First-principles data

When Ti_Al-Si_Al in wurtzite AlN (ground-state structure at each charge state q) is calculated with r²SCAN (remark: not checked against measurements), the lowest eigenvalue of the elastic dipole tensor in charge state +1, with the Fermi level at the VBM (positive for lattice expansion) is -1.5 eV, the intermediate principal value of the elastic dipole tensor (positive = expansive) for charge state +1, Fermi level at the VBM is 1.8 eV and the largest principal value of the elastic dipole tensor in charge state +1 with the Fermi level at the VBM (positive for lattice expansion) is 4.6 eV. We ran HSE06 on V_Si-B_Si in 4H-CSi (P63mc) (ground-state structure at each charge state q) (remark: the spin is unsure; not checked against measurements) and found that its lowest eigenvalue of the elastic dipole tensor in charge state -1, with the Fermi level at the VBM (positive for lattice expansion) is -8.7 eV, its intermediate principal value of the elastic dipole tensor (positive = expansive) for charge state -1, Fermi level at the VBM is -2.4 eV and its largest principal value of the elastic dipole tensor in charge state -1 with the Fermi level at the VBM (positive for lattice expansion) is -1.4 eV. We ran HSE06 on V_S-Al_Zn in sphalerite (SZn) (ground-state structure at each charge state q) (remark: the pair may not be bound; not checked against measurements) and found that its lowest eigenvalue of the elastic dipole tensor in charge state +1, with the Fermi level at the VBM (positive for lattice expansion) is -7.7 eV, its intermediate principal value of the elastic dipole tensor (positive = expansive) for charge state +1, Fermi level at the VBM is -0.9 eV and its largest principal value of the elastic dipole tensor in charge state +1 with the Fermi level at the VBM (positive for lattice expansion) is -0.4 eV. We ran r²SCAN on Ag on Zn's site next to F on O's site in wurtzite ZnO (P63mc) (in its lowest form at each charge) (remark: not checked against measurements) and found that its lowest principal elastic dipole moment at charge 0 (positive sign: defect expands the lattice) is 9.5 eV, its second-largest principal component of the elastic dipole tensor for charge state 0 (positive if the defect expands the lattice) is 9.8 eV and its highest principal component of the elastic dipole tensor, P_max (charge state 0, positive for expansion of the host) is 9.9 eV. When Sn_Al in rhombohedral perovskite AlLaO3 (ground-state structure at each charge state q) is calculated with DD-r²SCAN (remark: rough, as the host's stress is far from linear; not checked against measurements), the lowest eigenvalue of the elastic dipole tensor in charge state -1, with the Fermi level at the VBM (positive for lattice expansion) is 14.2 eV, the intermediate principal value of the elastic dipole tensor (positive = expansive) for charge state -1, Fermi level at the VBM is 26.8 eV and the largest principal value of the elastic dipole tensor in charge state -1 with the Fermi level at the VBM (positive for lattice expansion) is 48.8 eV. When Fe_i in bixbyite O3Y2 (in the lowest-energy configuration along its migration path) is calculated with r²SCAN (remark: the supercell may bias an open shell's anisotropy; not checked against measurements), the lowest eigenvalue of the elastic dipole tensor in charge state +3, with the Fermi level at the VBM (positive for lattice expansion) is 12.6 eV, the intermediate principal value of the elastic dipole tensor (positive = expansive) for charge state +3, Fermi level at the VBM is 14.1 eV and the largest principal value of the elastic dipole tensor in charge state +3 with the Fermi level at the VBM (positive for lattice expansion) is 17.2 eV. When Ga on Mg's site next to Ga on Mg's site in MgO (Fm-3m) (in its lowest form at each charge) is calculated with r²SCAN (remark: the pair may not be bound; not checked against measurements), the lowest eigenvalue of the elastic dipole tensor in charge state +2, with the Fermi level at the VBM (positive for lattice expansion) is 0.4 eV, the intermediate principal value of the elastic dipole tensor (positive = expansive) for charge state +2, Fermi level at the VBM is 0.6 eV and the largest principal value of the elastic dipole tensor in charge state +2 with the Fermi level at the VBM (positive for lattice expansion) is 1.2 eV. We ran HSE06 on V_O-Y_Al in α-Al2O3 (R-3c) (ground-state structure at each charge state q) (remark: not checked against measurements) and found that its lowest eigenvalue of the elastic dipole tensor in charge state +2, with the Fermi level at the VBM (positive for lattice expansion) is 9.3 eV, its intermediate principal value of the elastic dipole tensor (positive = expansive) for charge state +2, Fermi level at the VBM is 13.7 eV and its largest principal value of the elastic dipole tensor in charge state +2 with the Fermi level at the VBM (positive for lattice expansion) is 35.5 eV. When Se_Si-B_Si in diamond cubic Si (Fd-3m) (ground-state structure at each charge state q) is calculated with HSE06, the lowest eigenvalue of the elastic dipole tensor in charge state +1, with the Fermi level at the VBM (positive for lattice expansion) is -7.9 eV, the intermediate principal value of the elastic dipole tensor (positive = expansive) for charge state +1, Fermi level at the VBM is -7.9 eV and the largest principal value of the elastic dipole tensor in charge state +1 with the Fermi level at the VBM (positive for lattice expansion) is -4.9 eV. We ran HSE06 on V_O-La_Hf in zircon-type HfO4Si (ground-state structure at each charge state q) (remark: not checked against measurements) and found that its lowest eigenvalue of the elastic dipole tensor in charge state -1, with the Fermi level at the VBM (positive for lattice expansion) is 13.1 eV, its intermediate principal value of the elastic dipole tensor (positive = expansive) for charge state -1, Fermi level at the VBM is 20.1 eV and its largest principal value of the elastic dipole tensor in charge state -1 with the Fermi level at the VBM (positive for lattice expansion) is 21.1 eV. We ran HSE06 on Zr_La-F_O in hexagonal La2O3 (P-3m1) (ground-state structure at each charge state q) (remark: not checked against measurements) and found that its lowest eigenvalue of the elastic dipole tensor in charge state +2, with the Fermi level at the VBM (positive for lattice expansion) is -5.9 eV, its intermediate principal value of the elastic dipole tensor (positive = expansive) for charge state +2, Fermi level at the VBM is -2.9 eV and its largest principal value of the elastic dipole tensor in charge state +2 with the Fermi level at the VBM (positive for lattice expansion) is 1.0 eV. When N_O-Ga_Si in α-quartz O2Si (P3221) (ground-state structure at each charge state q) is calculated with DD-r²SCAN (remark: the supercell may bias an open shell's anisotropy; depends on the cell's size; not checked against measurements), the lowest eigenvalue of the elastic dipole tensor in charge state +1, with the Fermi level at the VBM (positive for lattice expansion) is -21.4 eV, the intermediate principal value of the elastic dipole tensor (positive = expansive) for charge state +1, Fermi level at the VBM is 6.9 eV and the largest principal value of the elastic dipole tensor in charge state +1 with the Fermi level at the VBM (positive for lattice expansion) is 12.2 eV. We ran HSE06 on Ga_In-Ga_In in bixbyite In2O3 (Ia-3) (ground-state structure at each charge state q) (remark: the supercell may bias an open shell's anisotropy; not checked against measurements) and found that its lowest eigenvalue of the elastic dipole tensor in charge state +1, with the Fermi level at the VBM (positive for lattice expansion) is -16.6 eV, its intermediate principal value of the elastic dipole tensor (positive = expansive) for charge state +1, Fermi level at the VBM is -14.2 eV and its largest principal value of the elastic dipole tensor in charge state +1 with the Fermi level at the VBM (positive for lattice expansion) is -12.6 eV. When Y_Zr-C_O in monoclinic O2Zr (ground-state structure at each charge state q) is calculated with r²SCAN (remark: the supercell may bias an open shell's anisotropy; not checked against measurements), the lowest principal elastic dipole moment at charge 0 (positive sign: defect expands the lattice) is 6.2 eV, the second-largest principal component of the elastic dipole tensor for charge state 0 (positive if the defect expands the lattice) is 12.1 eV and the highest principal component of the elastic dipole tensor, P_max (charge state 0, positive for expansion of the host) is 19.3 eV. We ran r²SCAN on Mg on Ti's site next to Y on Ti's site in anatase TiO2 (I41/amd) (in its lowest form at each charge) (remark: the pair may not be bound; not checked against measurements) and found that its lowest eigenvalue of the elastic dipole tensor in charge state -3, with the Fermi level at the VBM (positive for lattice expansion) is 17.9 eV, its intermediate principal value of the elastic dipole tensor (positive = expansive) for charge state -3, Fermi level at the VBM is 30.8 eV and its largest principal value of the elastic dipole tensor in charge state -3 with the Fermi level at the VBM (positive for lattice expansion) is 32.4 eV. We ran DD-r²SCAN on Rh_Ge in rutile GeO2 (ground-state structure at each charge state q) (remark: not checked against measurements) and found that its lowest eigenvalue of the elastic dipole tensor in charge state -1, with the Fermi level at the VBM (positive for lattice expansion) is 6.0 eV, its intermediate principal value of the elastic dipole tensor (positive = expansive) for charge state -1, Fermi level at the VBM is 11.0 eV and its largest principal value of the elastic dipole tensor in charge state -1 with the Fermi level at the VBM (positive for lattice expansion) is 13.8 eV. We ran HSE06 on O on F's site next to O on F's site in CaF2 (Fm-3m) (in its lowest form at each charge) (remark: the supercell may bias an open shell's anisotropy; not checked against measurements) and found that its lowest eigenvalue of the elastic dipole tensor in charge state +1, with the Fermi level at the VBM (positive for lattice expansion) is 1.0 eV, its intermediate principal value of the elastic dipole tensor (positive = expansive) for charge state +1, Fermi level at the VBM is 4.1 eV and its largest principal value of the elastic dipole tensor in charge state +1 with the Fermi level at the VBM (positive for lattice expansion) is 7.1 eV. We ran HSE06 on V_Se-In_Zn in zinc-blende SeZn (ground-state structure at each charge state q) (remark: not checked against measurements) and found that its lowest eigenvalue of the elastic dipole tensor in charge state +1, with the Fermi level at the VBM (positive for lattice expansion) is 1.2 eV, its intermediate principal value of the elastic dipole tensor (positive = expansive) for charge state +1, Fermi level at the VBM is 3.6 eV and its largest principal value of the elastic dipole tensor in charge state +1 with the Fermi level at the VBM (positive for lattice expansion) is 3.6 eV. We ran HSE06 on Cd_Sn in rutile O2Sn (P42/mnm) (ground-state structure at each charge state q) (remark: the supercell may bias an open shell's anisotropy; not checked against measurements) and found that its lowest eigenvalue of the elastic dipole tensor in charge state -1, with the Fermi level at the VBM (positive for lattice expansion) is 5.5 eV, its intermediate principal value of the elastic dipole tensor (positive = expansive) for charge state -1, Fermi level at the VBM is 10.3 eV and its largest principal value of the elastic dipole tensor in charge state -1 with the Fermi level at the VBM (positive for lattice expansion) is 12.3 eV. When Mn_Ga-Be_Ga in wurtzite GaN (ground-state structure at each charge state q) is calculated with r²SCAN (remark: not checked against measurements), the lowest eigenvalue of the elastic dipole tensor in charge state -1, with the Fermi level at the VBM (positive for lattice expansion) is -9.3 eV, the intermediate principal value of the elastic dipole tensor (positive = expansive) for charge state -1, Fermi level at the VBM is -7.1 eV and the largest principal value of the elastic dipole tensor in charge state -1 with the Fermi level at the VBM (positive for lattice expansion) is -5.0 eV. When P_In-P_In in ZB InP (ground-state structure at each charge state q) is calculated with DD-r²SCAN, the lowest eigenvalue of the elastic dipole tensor in charge state +2, with the Fermi level at the VBM (positive for lattice expansion) is -18.9 eV, the intermediate principal value of the elastic dipole tensor (positive = expansive) for charge state +2, Fermi level at the VBM is -18.1 eV and the largest principal value of the elastic dipole tensor in charge state +2 with the Fermi level at the VBM (positive for lattice expansion) is 1.1 eV. We ran DD-r²SCAN on O_i-Zr_Ga in β-Ga2O3 (ground-state structure at each charge state q) (remark: the pair may not be bound; the supercell may bias an open shell's anisotropy; not checked against measurements) and found that its lowest eigenvalue of the elastic dipole tensor in charge state +2, with the Fermi level at the VBM (positive for lattice expansion) is 16.3 eV, its intermediate principal value of the elastic dipole tensor (positive = expansive) for charge state +2, Fermi level at the VBM is 21.0 eV and its largest principal value of the elastic dipole tensor in charge state +2 with the Fermi level at the VBM (positive for lattice expansion) is 23.6 eV. When V_As-Se_As in zinc-blende AsGa (F-43m) (in the lowest-energy configuration along its migration path) is calculated with HSE06 (remark: the pair may not be bound; a rival form or path lies close; the same calculation in r2SCAN missed its lab check), the lowest eigenvalue of the elastic dipole tensor in charge state +2, with the Fermi level at the VBM (positive for lattice expansion) is -7.1 eV, the intermediate principal value of the elastic dipole tensor (positive = expansive) for charge state +2, Fermi level at the VBM is 2.1 eV and the largest principal value of the elastic dipole tensor in charge state +2 with the Fermi level at the VBM (positive for lattice expansion) is 3.9 eV. We ran DD-r²SCAN on F on O's site next to F on O's site in cubic Sc2O3 (Ia-3) (in its lowest form at each charge) (remark: the supercell may bias an open shell's anisotropy; not checked against measurements) and found that its lowest eigenvalue of the elastic dipole tensor in charge state -1, with the Fermi level at the VBM (positive for lattice expansion) is 6.6 eV, its intermediate principal value of the elastic dipole tensor (positive = expansive) for charge state -1, Fermi level at the VBM is 7.6 eV and its largest principal value of the elastic dipole tensor in charge state -1 with the Fermi level at the VBM (positive for lattice expansion) is 11.9 eV. We ran DD-r²SCAN on H_i-Ti_Hf in o-HfO2 (Pca21) (ground-state structure at each charge state q) (remark: the supercell may bias an open shell's anisotropy; not checked against measurements) and found that its lowest eigenvalue of the elastic dipole tensor in charge state -2, with the Fermi level at the VBM (positive for lattice expansion) is -2.5 eV, its intermediate principal value of the elastic dipole tensor (positive = expansive) for charge state -2, Fermi level at the VBM is 7.0 eV and its largest principal value of the elastic dipole tensor in charge state -2 with the Fermi level at the VBM (positive for lattice expansion) is 10.4 eV. We ran PBEsol on V_Te-P_Te in zinc-blende CdTe (F-43m) (in the lowest-energy configuration along its migration path) (remark: not checked against measurements) and found that its lowest eigenvalue of the elastic dipole tensor in charge state +1, with the Fermi level at the VBM (positive for lattice expansion) is 2.3 eV, its intermediate principal value of the elastic dipole tensor (positive = expansive) for charge state +1, Fermi level at the VBM is 2.4 eV and its largest principal value of the elastic dipole tensor in charge state +1 with the Fermi level at the VBM (positive for lattice expansion) is 2.9 eV. When Be on B's site next to interstitial H in BN (F-43m) (in its lowest form at each charge) is calculated with r²SCAN (remark: not checked against measurements), the lowest principal elastic dipole moment at charge 0 (positive sign: defect expands the lattice) is 7.8 eV, the second-largest principal component of the elastic dipole tensor for charge state 0 (positive if the defect expands the lattice) is 12.9 eV and the highest principal component of the elastic dipole tensor, P_max (charge state 0, positive for expansion of the host) is 17.7 eV. When Te_As-Si_Al in zinc-blende AlAs (ground-state structure at each charge state q) is calculated with HSE06 (remark: not checked against measurements), the lowest principal elastic dipole moment at charge 0 (positive sign: defect expands the lattice) is 2.0 eV, the second-largest principal component of the elastic dipole tensor for charge state 0 (positive if the defect expands the lattice) is 2.0 eV and the highest principal component of the elastic dipole tensor, P_max (charge state 0, positive for expansion of the host) is 6.5 eV. We ran HSE06 on N_O-Ga_Hf in ordered Hf0.5Zr0.5O2 (Pc) (chemically ordered alloy, most stable configuration at every charge state) (remark: the supercell may bias an open shell's anisotropy; not checked against measurements) and found that its lowest eigenvalue of the elastic dipole tensor in charge state +1, with the Fermi level at the VBM (positive for lattice expansion) is 1.5 eV, its intermediate principal value of the elastic dipole tensor (positive = expansive) for charge state +1, Fermi level at the VBM is 4.8 eV and its largest principal value of the elastic dipole tensor in charge state +1 with the Fermi level at the VBM (positive for lattice expansion) is 7.9 eV. We ran r²SCAN on S_C-Mg_C in diamond (C) (ground-state structure at each charge state q) and found that its lowest eigenvalue of the elastic dipole tensor in charge state +1, with the Fermi level at the VBM (positive for lattice expansion) is 16.9 eV, its intermediate principal value of the elastic dipole tensor (positive = expansive) for charge state +1, Fermi level at the VBM is 58.3 eV and its largest principal value of the elastic dipole tensor in charge state +1 with the Fermi level at the VBM (positive for lattice expansion) is 58.3 eV. When F on O's site next to La on Zr's site in ZrSiO4 (I41/amd) (in its lowest form at each charge) is calculated with DD-r²SCAN (remark: the supercell may bias an open shell's anisotropy; not checked against measurements), the lowest eigenvalue of the elastic dipole tensor in charge state +1, with the Fermi level at the VBM (positive for lattice expansion) is 22.7 eV, the intermediate principal value of the elastic dipole tensor (positive = expansive) for charge state +1, Fermi level at the VBM is 27.0 eV and the largest principal value of the elastic dipole tensor in charge state +1 with the Fermi level at the VBM (positive for lattice expansion) is 33.9 eV. We ran r²SCAN on S_Zr in cubic NZr (remark: not checked against measurements) and found that its algebraically smallest eigenvalue of P_ij, the elastic dipole tensor (positive if the crystal expands) is 10.0 eV, its median of the three elastic dipole tensor eigenvalues (positive when the crystal tends to expand) is 10.0 eV and its largest principal value of the elastic dipole tensor (positive for lattice expansion) is 11.1 eV.